Calculated properties

SevenNet-0 (machine-learned potential) gives CsLiCl2 [P4/nmm] a formation energy of -2.0 eV/atom.